1. monoclinic As1 Bi2 La4 N2 [C2/m, no. 12]: r2SCAN+rVV10 absolute value of eQV_zz/h at the arsenic nucleus 29.7 MHz, highest zero-field quadrupole resonance frequency of the As nuclei 16.3 MHz, Vzz(N) -1.22 ×10²¹ V/m², quadrupole asymmetry parameter for nitrogen 0.24, absolute value of eQV_zz/h at the nitrogen nucleus 0.605 MHz, highest zero-field quadrupole resonance frequency of the N nuclei 0.491 MHz
2. BaAg3Zn2 [Cmcm]: DFT (r2SCAN) absolute value of eQV_zz/h at the zinc nucleus 3.83 MHz, highest zero-field quadrupole resonance frequency of the Zn nuclei 1.05 MHz
3. monoclinic C6H18Cl4MnN2 [P2_1/c, no. 14]: r2SCAN+rVV10 absolute value of eQV_zz/h at the manganese nucleus 21.6 MHz, highest zero-field quadrupole resonance frequency of the Mn nuclei 6.36 MHz
4. tetragonal Al2 Ba1 Zn2 [I4/mmm, no. 139]: DFT (r2SCAN) absolute value of eQV_zz/h at the zinc nucleus 0.882 MHz, highest zero-field quadrupole resonance frequency of the Zn nuclei 0.265 MHz, Vzz(Al) -1.42 ×10²¹ V/m², quadrupole asymmetry parameter for aluminum 0.00, absolute value of eQV_zz/h at the aluminum nucleus 5.03 MHz, highest zero-field quadrupole resonance frequency of the Al nuclei 1.51 MHz